{"formula": "monoclinic HfO2", "sg": "P21/c", "case": "interstitial As, in the lowest form on its migration path", "xc": "hybrid DFT (HSE06)", "remark": "not checked against measurements", "lowest principal elastic dipole moment at charge -1 and E_F = E_v (positive sign: defect expands the lattice) [eV]": 7.1, "intermediate principal component of the defect elastic dipole in charge state -1, Fermi energy at the valence-band maximum, positive for a defect that expands the host [eV]": 17.4, "most positive principal value of the elastic dipole tensor for charge state -1, Fermi level pinned at the VBM (positive for an expansive defect) [eV]": 29.6}